{"compound": "PtCu5Co4", "space_group": "P3m1, no. 156", "method": "EAM (force field)", "V/N [Å³/atom]": 11.8}